Calculated properties

Calculations on the etch step *NH + HCl(g) → Cl (held as an anion, near the surface but with no covalent bond to it) + *NH-H (HCl splitting its H-Cl bond) on OH/H-terminated AlN(10-10) (one OH per surface Al, one H per surface N) (A_cell = 0.93 nm²) with HSE06-D3(BJ)//r2SCAN+rVV10 (remark: not checked against measurements; other bonds change too; the surface is metastable, as it has a lower form) yield a relative energy of the product (separated reactants = 0) of -0.83 eV.
Calculations on WF6 adsorbed on (112)-oriented, Si-terminated tetragonal WSi2 after prior adsorption of 18.5 W atoms/nm² (slab cell with a surface area of 1.24 nm²) with RPBE//rev-vdW-DF2 (remark: the same calculation in rev-vdW-DF2 missed its lab check on clean surfaces; an adsorbed state may be short-lived; it may split as it lands; the layer is metastable) yield an adsorption energy ΔE_ads (exothermic negative) of -3.11 eV.
With r2SCAN+rVV10, we obtain for a Hf atom (in C4H12HfN2; bonded to 2 N, and to 3 O of the surface) of the adsorbed product of the step Hf(NMe2)3* → Hf(NMe2)2* + NMe2* (earlier: Hf(NMe2)4 dissociates at its bond to NMe2) on pristine (-111) facet of m-ZrO2 (adsorbate coverage of 0.75 per nm²) (remark: the product may have lower forms) a length of the shortest hafnium–nitrogen bond of 2.11 angstrom, a maximum bond distance r_max(Hf–N) of 2.20 angstrom, a minimum adsorbate–substrate bond length d(Hf–O) of 1.99 angstrom, a length of the longest bond from hafnium to surface oxygen of 2.17 angstrom and a vertical offset Δz from the highest non-H atom of the pre-adsorption surface of 0.9 angstrom.
Calculations on a Ga atom (neighbours O at 1.81, 1.84 and 1.90 Å; H at 1.59 Å; nearest metal Zn at 2.95 Å; 1.59 Å from the defect) at an O vacancy holding one H (charge -1; as H on metal; the missing O was bonded to 2 In and 1 Ga; nearest metals In at 1.8 Å, In at 1.8 Å, Ga at 2.1 Å, In at 3.1 Å and Ga at 3.2 Å) in amorphous In-Ga-Zn oxide (In:Ga:Zn = 4:2:3) with r2SCAN ΔSCF (remark: not checked against measurements; a learned potential made the glass; it may ionize in a larger cell; metals trap two of the electrons, and in HSE06 such forms are almost never as stable as charge +1; without the cell's charged background, about 0.2 eV higher per unit of positive charge) yield a ΔBE(Ga 2p) relative to the Ga mean in the defect-free film of 0.17 eV.
With HSE06+rVV10 on r2SCAN+rVV10 geometries, we obtain for Re single atom + 2 V_S2 (adjacent columns) in free-standing 1H-WS2 monolayer (remark: not checked against measurements; a trap on the path costs more to leave; leaving the opening costs more) a cross-layer diffusion barrier starting at the landing site of 1.54 eV.
Calculations on an In atom (bonded to 5 O; 3.18 Å from the defect) at interstitial H (charge -1; as a hydroxyl; nearest metals In at 2.5 Å, In at 2.7 Å, In at 2.8 Å, In at 2.8 Å and In at 3.1 Å) in a-In-Zn-O (cation ratio In:Zn = 1:1) with HSE06 on r2SCAN geometries (remark: such values missed their lab check, which had only other elements; a learned potential made the glass; it may ionize in a larger cell; metals trap two of the electrons, and in HSE06 such forms are almost never as stable as charge +1) yield a ¹¹⁵In quadrupole coupling C_Q (eQV_zz/h) of -81 MHz.
With DFT-r2SCAN, we obtain for a Zn atom (bonded to 4 O; 3.59 Å from the defect) at interstitial H (charge -1; as a hydroxyl; nearest metals Ga at 2.6 Å, In at 2.7 Å, In at 2.7 Å, Zn at 2.8 Å and Zn at 2.8 Å) in amorphous In-Ga-Zn oxide (In:Ga:Zn = 3:1:2) (remark: not checked against measurements; a learned potential made the glass; metals trap two of the electrons, and in HSE06 such forms are almost never as stable as charge +1; includes a lasting rearrangement of the glass; without the cell's charged background, about 0.2 eV higher per unit of positive charge; with the core hole its sign may differ) an initial-state Zn 1s core-level shift (CLS) from the mean Zn binding energy in the defect-free film of -0.33 eV and an initial-state contribution to the Zn 1s binding energy shift, referenced to the same atom with no defect present of 0.02 eV.
With rev-vdW-DF2, we obtain for Al(dmap)(CH3)2 adsorbed on Al/Cu-terminated θ-CuAl2(101) (dmap: 1-dimethylamino-2-propoxide) a maximum C-N bond length within the adsorbate of 1.49 angstrom.
Calculations on the point defect Al_Y in cubic yttrium oxide in #206 (charge -1, spin 1/2, on the Y site with 6 O at a mean 2.28 Å, about C1 symmetry, nucleus: Y with 6 O at 2.22 to 2.38 Å, 3.83 Å from the atom with the most spin) with DFT-HSE06 (remark: hardly checked against measurements for such a metal; the orbital term is left out, and may be large; the isotropic part lacks core polarization) yield an isotropic HFCC of ⁸⁹Y of -15.0 MHz and an axial component b of the ⁸⁹Y hyperfine tensor (where A∥ = a + 2b) of -1.95 MHz.
With LAK on r2SCAN geometries, we obtain for an In atom (bonded to 5 O and 1 H; to 6 O without the defect; 1.99 Å from the defect) at an O vacancy holding two H (charge +2; as one H on metal and a hydroxyl; the missing O was bonded to 2 In, 1 Ga and 1 Zn; nearest metals Zn at 2.0 Å, In at 2.2 Å, In at 2.3 Å, Ga at 2.5 Å and In at 3.4 Å) in a-InGaZnO (In:Ga:Zn = 1:2:1) (remark: such values missed their lab check, which had only other elements; a learned potential made the glass) a ¹¹⁵In quadrupole coupling C_Q (eQV_zz/h) of 163 MHz.
Calculations on the gas-phase reaction GaCl3(py) → GaCl3 + pyridine (py: pyridine) with a collision-limit estimate on PBE0-D3(BJ) (remark: not checked against measurements) yield an upper bound on log10(k∞/s⁻¹) at 200 °C of 2.3.
Calculations on a ferroelectric Pca2_1 ZrO2(001) film sandwiched between W(110) electrodes under short-circuit conditions (8 cation planes thick, bcc W strained to fit the film, abrupt single-domain model, polarization counted from cubic fluorite, with 1/2 H added for each outermost cation at its top interface, polarized away from the top interface, at the interface that the polarization points toward) with r2SCAN+rVV10 (remark: not checked against measurements) yield a distance between the film's outermost cation plane and the first electrode plane of 2.56 angstrom, a buckling of the interfacial electrode plane of 0.34 angstrom, a total Bader charge in the interface-side half of the electrode slab of 0.02 e/nm², an average net Bader charge of the outermost O in the film of -1.26 e and a max. height of film O above the film's terminating cation layer of 0.93 angstrom.
With r2SCAN on r2SCAN+rVV10 geometries, we obtain for one HF molecule in a-SiO2 (normal density, bond-switching model) (at one cell's bottleneck, in a ring of 7 Si and 7 O atoms, centred 2.45 Å from the nearest atom of the undisturbed glass, closest contact H to O 1.62 Å) (remark: not checked against measurements; the glass is a bond-switching model) an Ea for permeation (highest transition state on the easiest route through the glass vs. the free gas) of 0.06 eV and an energy barrier for diffusion along the easiest path through the glass (highest point minus lowest-energy site) of 0.42 eV.
With PBEsol at r2SCAN's lattice, we obtain for interstitial Si in 3C-SiC in F-43m (3C polytype, charge +2, Td symmetry, atom: the defect's Si, with 4 C and 6 Si as neighbours) (remark: the ground state's spin is unsure; another spin is lower in r2SCAN) an Einstein wavenumber ν̃_E in the stiffest direction with the remaining atoms held fixed of 527 cm^-1.
Calculations on the point defect Hg_Sn in rutile tin dioxide (lowest-energy structure taken separately for each charge) with DD-r2SCAN (remark: not checked against measurements) yield a (0/-) charge transition level above the VBM of 2.19 eV, a pressure dependence of the (0/-1) level above EV, d(ET − EV)/dP of 19 meV/GPa and a linear pressure coefficient of E_CBM − ε(0/-1) of 34 meV/GPa.
Calculations on the reaction O-GaMe2* + H2O → O-GaMe(OH)* + CH4 (co-reactant's ligand exchange; following O-H* + GaMe3 → O-GaMe2* + CH4; the grafted Ga is bonded to one O and one OH of the surface) on hydroxylated m-HfO2(-111) slab carrying 2.3 terminal OH and 2.3 bridging OH groups per square nanometre (A_cell = 1.31 nm²) with rev-vdW-DF2//r2SCAN+rVV10 (remark: r2SCAN+rVV10 missed its lab check on barriers; a higher saddle may lie on the way; the barrier may be largely the molecule's release from another site) yield a forward barrier from the adsorbed state of 1.21 eV, an ETS relative to the separated reactants of -0.07 eV and an E(TS) − E(adsorbed products) of 1.79 eV.